Computed values

With DFT (r2SCAN), we obtain for MnCo3Al4 (I4/mmm) a shear elastic modulus of 105 GPa and a Young modulus of 248 GPa.
With r²SCAN+rVV10, we obtain for Ni2Te (Cmcm) an E_f of -0.07 eV atom⁻¹.
With r²SCAN+rVV10, we obtain for a (21-37)-oriented Pd6Al surface (R-3m) (remark: perhaps lowered by a distortion) a surface energy per unit area of 1.85 J/m^2.
With DFT (r2SCAN), we obtain for MgPt5Si (P4/mmm) a bulk modulus B0 of 212 GPa.
With RPA, on RPBE's structures, we obtain for a (0001)-oriented CaRh6GeSb3 surface (P-6m2) a RPA adsorption energy of CO of -2.14 eV.
Calculations on V_Te^{×} in LiCuIn2Te4 (I-4) (under tellurium-rich conditions) with r²SCAN+rVV10 yield an energy of formation of 2.19 eV.
With DFT (r2SCAN), we obtain for F_i in Pd4Au3 (Immm) a binding energy (BE) of one additional F atom of -0.60 eV, a volume change on inserting one F atom of 16.6 Å^3 and a net cell magnetic moment change ΔM for one added F atom of 0.00 μ_B.
Calculations on a dilute Sb solute in GaZr4N3 (P63/mmc) with DFT (r2SCAN) yield a solution energy of Sb relative to its pure element of -0.92 eV, a solution enthalpy ΔH_sol of Sb at the solid solubility limit of 0.33 eV and a lattice volume change per dissolved antimony atom of 4.2 Å^3.